DFT results

Crystal & Case & Method & Remark & ¹¹⁵In C_Q [MHz] \\
\hline
amorphous mixed oxide of indium, gallium and zinc in the atomic proportions 2:1:2 & In atom (bonded to 5 O at 2.11 to 2.26 Å), undefected host, quenched structure no. 5 & HSE06 on r2SCAN geometries & such values missed their lab check, which had only other elements; a learned potential made the glass & 261 \\